DFT results

According to WC, RbCaLuF6 (space group P-6) has a ΔH$_{f}$ of -3.88 eV/atom.
At the HSE06 level, Al1 Mg2 Ni1 (space group P6$_{3}$/mmc, No. 194) shows a D(E) averaged from about 0.2 eV below to about 0.2 eV above E$_{F}$ of 0.261 states/eV per atom.
According to PET-MAD-S 1.6 (machine-learned potential), Rh4 Y1 Zn1 Zr2 (space group R$\bar{3}$m, No. 166) has an elastic constant C$_{44}$ of 18.85 GPa, a Poisson's ratio (Voigt–Reuss–Hill average) of 0.432, a v$_{L}$ (polycrystal) of 4.355 km s⁻¹, a polycrystalline transverse sound velocity of 1.504 km s⁻¹ and a Debye temperature from elastic constants of 197.8 K.
According to MACE-MPA-0 (machine-learned potential), Sr4CuAuSb2 (space group P4/mmm) has a softest optical mode frequency at q = 0 (negative if unstable) of 44.87 1/cm.
According to EAM (force field), W2MoPt (space group R-3m) has a softest optical mode frequency at q = 0 (negative if unstable) of 32.57 1/cm.
According to PET-OMat-S (machine-learned potential), Ag3 Zn8 (space group C2/m, No. 12) has a ΔH$_{f}$ of -0.03 eV/atom.
According to CHGNet 0.3.0 (machine-learned potential), Ba2HfFeO6 (space group Fm-3m) has a volume per atom of 14.1 Å3/atom.
According to r²SCAN, Au1 Mg1 Rb1 Te2 (space group I$\bar{4}$m2, No. 119) has a m$_{e}$* of 0.16 m_e.
At the GGA-PBEsol level, Au1 N2 Nb1 (space group R$\bar{3}$m, No. 166) shows a softest optical mode frequency at q = 0 (negative if unstable) of 64.46 1/cm.
At the HSE06 level, Mg2 O7 Zn5 (space group Imm2, No. 44) (ordered Imm2 structure with 43% unlike-atom pairs) shows a calculated energy band gap of 2.88 eV.
At the r²SCAN level, molybdenum diphosphide (space group C2/m, No. 12) (+2.4% strain along [001], no Poisson relaxation) shows a D(E) averaged from about 0.2 eV below to about 0.2 eV above E$_{F}$ of 0.209 states/eV per atom, a ΔE vs. the undeformed cell of 9.556 meV atom⁻¹ and a σ (uniaxial, tension positive) of 8.596 GPa.
At the MACE-MPA-0 (machine-learned potential) level, cubic BaFeO$_{3}$ (-1.2% uniaxial deformation along [001]) shows a ΔE vs. the undeformed cell of 0.790 meV atom⁻¹ and a σ (uniaxial, tension positive) of -1.651 GPa.
At the optB88-vdW level, Ir1 Nb1 Si1 (space group Pnma, No. 62) (remark: doubtful: it includes the strain energy of another functional's geometry) shows a ΔH$_{f}$ of -0.76 eV/atom.
At the r²SCAN level, PbCd2Se2Te (space group P3m1) shows a crystal density of 7.431 g/cm^3, a mean nearest-neighbour (NN) spacing of 2.930 angstrom, a lattice parameter a of 4.221 angstrom, a cell parameter along the c axis of 10.39 angstrom and an average nearest-neighbor distance at the 6-coordinate Cd site of 2.923 angstrom.
At the r2SCAN+rVV10 level, O6 Pd1 Pt1 Se2 (space group P$\bar{1}$, No. 2) (-3% uniaxial deformation along [001]) shows a volume per atom of 15.1 Å3/atom.
At the LAK level, Al1 In1 Ir2 Mg2 Ti2 (space group P$\bar{4}$m2, No. 115) shows a calculated energy band gap of 1.00 eV.